Relaxed structures from a DFT study of S on C's site next to interstitial H in C (Fd-3m)

They can include metastable forms, forms that only their symmetry keeps from distorting, and reference structures, such as a clean host or a free molecule. Many lattices were held, and may come from another functional. Learned potentials proposed many of the starting structures, and made any amorphous part.

A supercell with the defect (95 C, 1 H and 1 S atoms, charge -1), relaxed in r2SCAN:
97
Lattice="-7.1196 3.5598 3.5598 -7.1196 -5.3397 1.7799 0 1.7799 8.8994" pbc="T T T"
C -4.007 -2.229 1.331
C -2.228 -0.444 1.344
C -6.682 -4.893 2.226
C -4.901 -3.135 2.202
C -3.122 -1.352 2.227
C -1.345 0.438 2.232
C -4.893 0.453 2.217
C -7.572 -4.004 3.113
C -5.791 -2.228 3.106
C -7.546 -0.438 3.126
C -4.004 -0.442 3.109
C -5.776 1.335 3.115
C -2.226 1.326 3.114
C -4.954 -1.276 3.947
C -10.24 -3.128 3.993
C -6.682 -3.118 4.002
C -8.451 -1.338 3.994
C -3.119 0.445 4.02
C -6.667 0.456 4.011
C -8.455 2.237 4.02
C -4.896 2.218 4.001
C -11.121 -2.254 4.862
C -7.558 -2.229 4.888
C -9.336 -0.464 4.869
C -5.781 -0.44 4.897
C -2.21 -0.399 4.943
C -7.552 1.335 4.885
C -4.003 1.338 4.9
C -5.794 3.105 4.893
C -10.237 -1.395 5.721
C -8.43 0.426 5.747
C -8.451 -3.129 5.776
C -6.668 -1.34 5.778
C -4.895 0.468 5.806
C -1.309 0.486 5.803
C -6.688 2.222 5.79
C -3.114 2.223 5.784
C -3.061 -1.118 5.998
C -9.335 -2.252 6.649
C -11.125 -0.543 6.584
C -9.334 1.279 6.628
C -7.551 -3.997 6.68
C -5.796 -2.223 6.687
C -7.549 -0.456 6.658
C -5.793 1.343 6.68
C -2.217 1.361 6.694
C -7.581 3.101 6.683
C -4.001 -0.351 6.77
C -10.179 0.219 7.347
C -12.022 -1.358 7.55
C -8.426 -1.377 7.54
C -6.673 -3.109 7.579
C -4.896 -1.316 7.584
C -6.68 0.444 7.561
C -3.117 0.511 7.626
C -8.492 2.199 7.585
C -4.904 2.23 7.572
C -6.693 3.986 7.562
C -11.128 -2.233 8.448
C -9.322 -0.522 8.376
S -10.864 1.348 8.443
C -7.554 -2.236 8.455
C -12.928 -0.466 8.452
C -5.791 -0.44 8.46
C -7.567 1.336 8.453
C -0.445 1.341 8.459
C -4.002 1.367 8.484
C -5.79 3.114 8.457
H -10.208 0.573 9.217
C -10.243 -1.351 9.322
C -6.685 -1.332 9.341
C -8.45 0.465 9.324
C -6.679 2.228 9.345
C -8.457 -3.103 9.354
C -12.123 0.374 9.405
C -4.9 0.452 9.351
C -3.121 2.239 9.36
C -9.349 -2.218 10.236
C -5.793 -2.227 10.224
C -11.147 -0.458 10.243
C -7.574 -0.437 10.222
C -5.784 1.338 10.235
C -7.549 3.133 10.246
C -4.004 3.115 10.235
C -9.317 1.41 10.307
C -12.017 -1.342 11.134
C -8.467 -1.327 11.118
C -6.682 0.444 11.116
C -10.24 0.469 11.138
C -6.668 4.014 11.132
C -8.424 2.251 11.167
C -12.898 -0.442 12.017
C -9.344 -0.442 12.008
C -11.124 1.345 12.02
C -9.334 3.142 12.041
C -12.019 0.442 12.899
C -10.232 2.228 12.906

A supercell with the defect (95 C, 1 H and 1 S atoms, charge -1), relaxed in HSE06:
97
Lattice="-7.1196 3.5598 3.5598 -7.1196 -5.3397 1.7799 0 1.7799 8.8994" pbc="T T T"
C -4.008 -2.23 1.332
C -2.229 -0.445 1.345
C -6.682 -4.894 2.226
C -4.901 -3.136 2.202
C -3.122 -1.353 2.227
C -1.345 0.438 2.232
C -4.892 0.453 2.217
C -7.572 -4.005 3.113
C -5.791 -2.229 3.106
C -7.546 -0.438 3.127
C -4.005 -0.442 3.11
C -5.776 1.335 3.115
C -2.226 1.325 3.115
C -4.956 -1.276 3.947
C -10.239 -3.129 3.992
C -6.682 -3.118 4.002
C -8.45 -1.339 3.994
C -3.119 0.444 4.021
C -6.667 0.456 4.012
C -8.454 2.236 4.02
C -4.896 2.218 4.001
C -11.121 -2.255 4.862
C -7.559 -2.229 4.888
C -9.337 -0.464 4.87
C -5.781 -0.439 4.898
C -2.21 -0.398 4.945
C -7.553 1.335 4.885
C -4.003 1.338 4.901
C -5.795 3.104 4.893
C -10.237 -1.397 5.721
C -8.43 0.426 5.746
C -8.45 -3.129 5.776
C -6.668 -1.339 5.778
C -4.895 0.467 5.807
C -1.308 0.487 5.803
C -6.688 2.222 5.79
C -3.114 2.223 5.784
C -3.059 -1.115 6.004
C -11.128 -0.546 6.581
C -9.334 1.278 6.629
C -7.55 -3.996 6.679
C -9.336 -2.251 6.65
C -5.795 -2.221 6.686
C -7.55 -0.456 6.658
C -5.793 1.344 6.68
C -2.217 1.36 6.694
C -7.582 3.1 6.683
C -4.003 -0.348 6.774
C -10.178 0.215 7.344
C -12.023 -1.358 7.549
C -8.426 -1.377 7.54
C -6.672 -3.109 7.578
C -4.896 -1.316 7.584
C -6.681 0.445 7.561
C -3.117 0.511 7.627
C -8.492 2.199 7.585
C -4.904 2.23 7.572
C -6.693 3.987 7.562
C -11.129 -2.232 8.448
C -9.322 -0.519 8.378
S -10.854 1.354 8.437
C -7.554 -2.236 8.455
C -12.927 -0.465 8.451
C -5.792 -0.439 8.461
C -7.567 1.337 8.452
C -0.445 1.341 8.459
C -4.003 1.368 8.486
C -5.79 3.115 8.456
H -10.21 0.572 9.219
C -10.243 -1.349 9.323
C -6.685 -1.332 9.341
C -8.452 0.465 9.323
C -6.679 2.229 9.346
C -8.456 -3.102 9.354
C -12.119 0.378 9.402
C -4.9 0.452 9.352
C -3.121 2.239 9.361
C -9.349 -2.218 10.236
C -5.793 -2.228 10.224
C -11.146 -0.455 10.241
C -7.575 -0.437 10.222
C -5.785 1.338 10.235
C -7.549 3.132 10.246
C -4.004 3.115 10.235
C -9.318 1.409 10.304
C -12.017 -1.342 11.133
C -8.466 -1.328 11.118
C -6.682 0.443 11.115
C -10.24 0.468 11.136
C -6.668 4.014 11.132
C -8.423 2.251 11.167
C -12.898 -0.442 12.016
C -9.345 -0.443 12.008
C -11.124 1.345 12.02
C -9.335 3.141 12.041
C -12.018 0.442 12.899
C -10.232 2.228 12.906

A supercell with the defect (95 C, 1 H and 1 S atoms, charge -1), relaxed in PBEsol:
97
Lattice="-7.1196 3.5598 3.5598 -7.1196 -5.3397 1.7799 0 1.7799 8.8994" pbc="T T T"
C -4.008 -2.229 1.332
C -2.229 -0.444 1.345
C -6.682 -4.893 2.226
C -4.902 -3.135 2.201
C -3.122 -1.352 2.228
C -1.345 0.439 2.232
C -4.894 0.453 2.217
C -7.572 -4.004 3.113
C -5.792 -2.228 3.105
C -7.546 -0.438 3.127
C -4.003 -0.442 3.109
C -5.776 1.336 3.114
C -2.226 1.326 3.114
C -4.961 -1.272 3.943
C -10.239 -3.128 3.992
C -6.682 -3.118 4.001
C -8.451 -1.338 3.994
C -3.119 0.443 4.02
C -6.668 0.457 4.012
C -8.455 2.238 4.02
C -4.896 2.218 4.001
C -11.122 -2.255 4.861
C -7.558 -2.229 4.888
C -9.337 -0.464 4.869
C -5.782 -0.439 4.898
C -2.209 -0.401 4.941
C -7.553 1.337 4.886
C -4.003 1.338 4.9
C -5.794 3.105 4.893
C -10.237 -1.396 5.721
C -8.43 0.425 5.747
C -8.45 -3.129 5.775
C -6.668 -1.339 5.777
C -4.896 0.468 5.806
C -1.308 0.486 5.803
C -6.688 2.222 5.79
C -3.114 2.223 5.783
C -3.054 -1.115 6.003
C -9.335 -2.251 6.649
C -11.127 -0.543 6.583
C -9.333 1.281 6.63
C -7.55 -3.997 6.679
C -5.795 -2.22 6.687
C -7.549 -0.456 6.658
C -5.794 1.344 6.68
C -2.217 1.36 6.694
C -7.582 3.101 6.682
C -4.004 -0.35 6.771
C -10.17 0.213 7.343
C -12.022 -1.358 7.549
C -8.424 -1.378 7.538
C -6.672 -3.11 7.578
C -4.896 -1.316 7.583
C -6.681 0.445 7.561
C -3.116 0.512 7.626
C -8.493 2.199 7.585
C -4.905 2.23 7.572
C -6.693 3.986 7.562
C -11.128 -2.232 8.447
C -12.928 -0.466 8.449
C -9.32 -0.521 8.378
S -10.87 1.344 8.447
C -7.553 -2.236 8.455
C -5.791 -0.439 8.46
C -7.567 1.337 8.452
C -0.445 1.341 8.459
C -4.003 1.368 8.485
C -5.791 3.114 8.457
H -10.201 0.556 9.233
C -10.243 -1.351 9.323
C -6.685 -1.332 9.34
C -8.45 0.465 9.324
C -6.68 2.229 9.345
C -8.456 -3.102 9.353
C -12.121 0.376 9.403
C -4.901 0.453 9.351
C -3.121 2.239 9.361
C -9.349 -2.218 10.236
C -5.793 -2.228 10.224
C -11.144 -0.457 10.242
C -7.575 -0.437 10.222
C -5.785 1.339 10.235
C -7.549 3.133 10.246
C -4.004 3.115 10.235
C -9.316 1.409 10.306
C -12.018 -1.343 11.134
C -8.466 -1.327 11.118
C -6.683 0.444 11.115
C -10.239 0.469 11.137
C -6.668 4.015 11.132
C -8.423 2.253 11.168
C -12.898 -0.442 12.016
C -9.344 -0.442 12.008
C -11.123 1.346 12.02
C -9.334 3.142 12.041
C -12.019 0.442 12.898
C -10.232 2.229 12.906

A supercell with the defect (95 C, 1 H and 1 S atoms, charge -1), relaxed in RPBE:
97
Lattice="-7.1196 3.5598 3.5598 -7.1196 -5.3397 1.7799 0 1.7799 8.8994" pbc="T T T"
C -4.008 -2.229 1.332
C -2.229 -0.444 1.345
C -6.682 -4.893 2.226
C -4.902 -3.134 2.202
C -3.122 -1.352 2.228
C -1.345 0.438 2.232
C -4.894 0.453 2.217
C -7.572 -4.004 3.113
C -5.792 -2.228 3.105
C -7.546 -0.438 3.127
C -4.003 -0.442 3.109
C -5.776 1.335 3.114
C -2.226 1.326 3.114
C -4.961 -1.273 3.944
C -10.239 -3.128 3.992
C -6.682 -3.118 4.001
C -8.451 -1.339 3.994
C -3.119 0.443 4.019
C -6.668 0.457 4.012
C -8.455 2.238 4.02
C -4.896 2.218 4.001
C -11.122 -2.255 4.862
C -7.558 -2.229 4.888
C -9.336 -0.464 4.869
C -5.782 -0.439 4.897
C -2.21 -0.401 4.941
C -7.553 1.336 4.885
C -4.003 1.338 4.9
C -5.794 3.105 4.893
C -10.237 -1.396 5.721
C -8.429 0.425 5.747
C -8.45 -3.129 5.775
C -6.668 -1.339 5.777
C -4.896 0.468 5.806
C -1.308 0.486 5.803
C -6.688 2.222 5.79
C -3.114 2.223 5.783
C -3.056 -1.115 6.003
C -9.335 -2.251 6.649
C -11.128 -0.544 6.583
C -9.334 1.281 6.63
C -7.55 -3.997 6.679
C -5.795 -2.22 6.686
C -7.549 -0.456 6.658
C -5.794 1.344 6.68
C -2.217 1.36 6.694
C -7.581 3.101 6.682
C -4.004 -0.35 6.771
C -10.172 0.214 7.344
C -12.022 -1.358 7.55
C -8.425 -1.378 7.539
C -6.671 -3.11 7.578
C -4.896 -1.316 7.583
C -6.681 0.445 7.561
C -3.117 0.512 7.626
C -8.494 2.199 7.586
C -4.904 2.23 7.572
C -6.693 3.987 7.562
C -11.128 -2.232 8.448
C -12.927 -0.466 8.449
C -9.32 -0.521 8.379
S -10.866 1.348 8.443
C -7.553 -2.236 8.455
C -5.791 -0.439 8.461
C -7.567 1.337 8.453
C -0.445 1.341 8.459
C -4.003 1.368 8.485
C -5.791 3.114 8.457
H -10.205 0.563 9.226
C -10.242 -1.35 9.323
C -6.685 -1.332 9.341
C -8.451 0.464 9.324
C -6.68 2.229 9.345
C -8.456 -3.103 9.354
C -12.119 0.377 9.402
C -4.901 0.452 9.351
C -3.12 2.239 9.361
C -9.349 -2.218 10.236
C -5.793 -2.228 10.224
C -11.144 -0.457 10.242
C -7.575 -0.437 10.222
C -5.785 1.339 10.235
C -7.549 3.133 10.246
C -4.004 3.116 10.235
C -9.316 1.408 10.306
C -12.018 -1.342 11.133
C -8.466 -1.328 11.118
C -6.682 0.444 11.115
C -10.239 0.469 11.137
C -6.668 4.014 11.132
C -8.423 2.252 11.168
C -12.898 -0.442 12.016
C -9.344 -0.443 12.008
C -11.124 1.345 12.02
C -9.334 3.142 12.041
C -12.019 0.442 12.899
C -10.232 2.228 12.906
